Calculated properties

Task: estimate the HSE06-D3(BJ) on r2SCAN+rVV10 geometries result for a parallel bilayer of BN midway between Ab Bc and Ab Ca stacking (under a vertical pressure of 1 GPa, sites lettered from the bottom, anions in capitals) (remark: not checked against measurements; sensitive to the layer spacing, which this method didn't relax).
Answer: energy (enthalpy) relative to Ab Bc stacking 4.86 meV per unit cell